| Crystal | Symmetry | Case | Theory | Isotropic part of the ¹⁷O hyperfine tensor [MHz] | Electron–nuclear dipolar coupling constant T for ¹⁷O (A∥ = A_iso + 2T) [MHz] | eQV_zz/h at the ¹⁷O nucleus [MHz] | Spin-up minus spin-down electron count in the atom's Voronoi cell [electrons] |
|---|---|---|---|---|---|---|---|
| monoclinic HfO2 | P21/c | La on Hf's site next to Zr on Hf's site, charge +2, spin 3/2, about C1 symmetry, nucleus: O with 2 Hf at 2.05 to 2.11 Å, 1 O at 2.10 Å and 1 La at 2.34 Å, 6.03 Å from the atom with the most spin | DD-PBE0 on HSE06 geometries | -18.1 | -26.7 | -8.05 | 0.482 |
| m-ZrO2 | - | (Hf_Zr + C_O) complex, charge +3, spin 1/2, on the O site with 3 Zr at a mean 2.09 Å, about C1 symmetry, nucleus: O with 4 Zr at 2.10 to 2.32 Å, 4.22 Å from the atom with the most spin | PBEsol on HSE06 geometries | -6.03 | -2.40 | 0.62 | 0.017 |